According to DFT-r2SCAN, Cu<sub>6</sub>Ag (I4/mmm) has an interband imaginary permittivity ε″ at 0.5 eV of 21, an interband imaginary permittivity ε″ at 0.75 eV of 5.0, an interband imaginary permittivity ε″ at 1 eV of 1.9, an interband imaginary permittivity ε″ at 1.25 eV of 0.95, an interband imaginary permittivity ε″ at 1.5 eV of 0.63 and an interband imaginary permittivity ε″ at 2 eV of 6.8.
According to DFT-r2SCAN, Zr6TaIr5 (Cmmm) has an interband imaginary permittivity ε″ at 0.5 eV of 86, an interband imaginary permittivity ε″ at 0.75 eV of 58, an interband imaginary permittivity ε″ at 1 eV of 48, an interband imaginary permittivity ε″ at 1.25 eV of 40, an interband imaginary permittivity ε″ at 1.5 eV of 35 and an interband imaginary permittivity ε″ at 2 eV of 25.
According to DFT-r2SCAN, La6In5Sb (Immm) has an interband imaginary permittivity ε″ at 3 eV of 11 and an interband imaginary permittivity ε″ at 5 eV of 7.1.
At the DFT-r2SCAN level, LuScNi<sub>4</sub> (F-43m) shows an interband imaginary permittivity ε″ at 0.5 eV of 81, an interband imaginary permittivity ε″ at 0.75 eV of 83, an interband imaginary permittivity ε″ at 1 eV of 38, an interband imaginary permittivity ε″ at 1.25 eV of 33, an interband imaginary permittivity ε″ at 1.5 eV of 38 and an interband imaginary permittivity ε″ at 2 eV of 24.
According to DFT-r2SCAN, ScPdAuSn (F-43m) has an interband imaginary permittivity ε″ at 0.5 eV of 25, an interband imaginary permittivity ε″ at 0.75 eV of 18, an interband imaginary permittivity ε″ at 1 eV of 30, an interband imaginary permittivity ε″ at 1.25 eV of 42, an interband imaginary permittivity ε″ at 1.5 eV of 42 and an interband imaginary permittivity ε″ at 2 eV of 12.
According to DFT-r2SCAN, Sr<sub>2</sub>Pt<sub>4</sub>CuGe<sub>3</sub> (P-4m2) has an interband imaginary permittivity ε″ at 0.5 eV of 74, an interband imaginary permittivity ε″ at 0.75 eV of 38, an interband imaginary permittivity ε″ at 1 eV of 23, an interband imaginary permittivity ε″ at 1.25 eV of 19, an interband imaginary permittivity ε″ at 1.5 eV of 18 and an interband imaginary permittivity ε″ at 2 eV of 11.
At the DFT-r2SCAN level, Fe4Pd5Au (P4/mmm) shows an interband imaginary permittivity ε″ at 3 eV of 13 and an interband imaginary permittivity ε″ at 5 eV of 5.7.
At the DFT-r2SCAN level, Sr<sub>2</sub>MgZn<sub>4</sub>Si<sub>3</sub> (P-4m2) shows an interband imaginary permittivity ε″ at 0.5 eV of 16, an interband imaginary permittivity ε″ at 0.75 eV of 13, an interband imaginary permittivity ε″ at 1 eV of 15, an interband imaginary permittivity ε″ at 1.25 eV of 13, an interband imaginary permittivity ε″ at 1.5 eV of 19 and an interband imaginary permittivity ε″ at 2 eV of 22.